1. Al (Fm-3m, no. 225), sheared along [-1-12] on (111), cell otherwise free to relax: r²SCAN lowest phonon frequency (over a small supercell's wavevectors without the translations, negative if imaginary, at 14% shear strain) 1.91 THz
2. amorphous phase of In-Ga-Zn-O with 2:1:1 cation stoichiometry, In atom (bonded to 6 O; 3.60 Å from the defect) at interstitial H (charge -1; as H on metal; nearest metals Ga at 1.6 Å, Zn at 2.4 Å, In at 2.7 Å, In at 3.3 Å and In at 3.3 Å): HSE06 on r2SCAN geometries (remark: such values missed their lab check, which had only other elements; a learned potential made the glass; usually not the lowest form at this charge) quadrupole coupling C_Q of ¹¹⁵In -179 MHz
3. m-ZrO<sub>2</sub>(-111) hydroxylated with 4.5 bridging OH nm⁻², reaction O-H* + HfCpCl3 → O-HfCl3* + CpH (HfCpCl3 = trichloro(cyclopentadienyl)hafnium), A = 1.33 nm², P = 10 Pa: transition-state theory on ωB97M-V//r2SCAN+rVV10 (remark: r2SCAN+rVV10 missed its lab check on sticking probabilities; a higher saddle may lie on the way; includes a rearrangement of the surface) log10 of the net rate per site in s⁻¹, ignoring competing reactions (150 °C) -1.4, log10 of the net rate per site in s⁻¹, ignoring competing reactions (250 °C) 1.4, log10 of the net rate per site in s⁻¹, ignoring competing reactions (350 °C) 3.3, log10 of the net rate per site in s⁻¹, ignoring competing reactions (450 °C) 4.0
4. surface reaction CH<sub>3</sub>C(O)NCH<sub>2</sub>_ads → CH<sub>3</sub>C(O)NCH_ads + H_ads on single-crystal Rh(111): r2SCAN+rVV10//rev-vdW-DF2 (remark: not checked against measurements; the slab's lower magnetic state isn't used) reaction energy (each species adsorbed separately) 0.01 eV
5. gas-phase dissociative ionization e⁻ + ZnMe(iPr) → ZnMe + iPr⁺ + 2 e⁻: B2GP-PLYP-D3(BJ)//ωB97X-D3(BJ) (remark: not checked against measurements) thermochemical threshold energy at 0 K 9.94 eV
6. SiH<sub>2</sub>N(CH<sub>3</sub>)<sub>2</sub> on the Ni/Si-terminated NiSi(010) surface (b < a < c setting): rev-vdW-DF2 longest Si-H bond length within the adsorbate 1.70 Å
7. tetragonal (P42/nmc) Hf0.5Zr0.5O2 with Ba on 6.25% of the cation sites and compensating vacancies on 3.12% of the O sites, clamped to the polar phase's (111) plane at -2% biaxial strain, in its own lowest orientation, one quasi-random Hf15Zr15Ba2O62 cell: r²SCAN (remark: the same calculation in r2SCAN+rVV10 missed its lab check; the tetragonal cell is distorted, and is tetragonal only on average) mean static permittivity (at fixed strain) 26.1, static permittivity normal to the film (at fixed strain, with its fourfold axis at about 55° to the film's normal) 26.4, lowest principal static permittivity (at fixed strain) 24.4, middle principal static permittivity (at fixed strain) 26.5, highest principal static permittivity (at fixed strain) 27.5
8. gas-phase oxidative-addition pathway from Rh(CH<sub>2</sub>CHCH<sub>2</sub>)(CO)<sub>2</sub> + H<sub>2</sub> to RhH<sub>2</sub>(CH<sub>2</sub>CHCH<sub>2</sub>)(CO)<sub>2</sub>: transition-state theory with Eckart tunneling on r2SCAN-D4//ωB97X-D3(BJ) (remark: the same calculation in ωB97M-V missed its lab check on rates; may be far slower at low pressure) log10 of the rate constant in cm³ molecule⁻¹ s⁻¹ (100 °C, high-pressure limit) -17.8, log10 of the rate constant in cm³ molecule⁻¹ s⁻¹ (200 °C, high-pressure limit) -16.6, log10 of the rate constant in cm³ molecule⁻¹ s⁻¹ (300 °C, high-pressure limit) -15.8, log10 of the rate constant in cm³ molecule⁻¹ s⁻¹ (400 °C, high-pressure limit) -15.2
9. the gas-phase reaction PtBr4 → PtBr3 + Br: ωB97M-V//PBE0-D3(BJ) (remark: not checked against measurements; the functionals disagree widely; a ground state's spin is unsure) bond dissociation enthalpy at 298 K 122.3 kJ/mol, Gibbs energy of reaction at 298 K and 1 bar 80 kJ/mol, Gibbs energy of reaction at 500 K and 1 bar 51 kJ/mol, Gibbs energy of reaction at 700 K and 1 bar 22 kJ/mol
10. Mn substituting for Al at the Σ5 (310)[001] symmetric tilt grain boundary in L12 Al3Sc, one solute atom per 1.06 nm²: GGA-PBEsol (remark: not checked against measurements) Rice-Wang change in the work of separation per solute atom (negative if embrittling) (solute at its most stable site on either fracture surface) 0.82 eV
11. gas-phase reaction SiCl3OCH3 → SiHCl3 + HCHO: ωB97M(2)//PBE0-D3(BJ) (remark: the same calculation in ωB97M-V missed its lab check on main-group barriers) activation enthalpy at 298 K (one step) 343.5 kJ/mol
12. an isolated pair of neutral C and Hf atoms, lowest electronic state found, relative to the separate atoms: scalar-relativistic ωB97M-V (remark: not checked against measurements) interaction energy (0.5 Å apart) 657.5 eV, interaction energy (0.6 Å apart) 366.1 eV, interaction energy (0.7 Å apart) 209.7 eV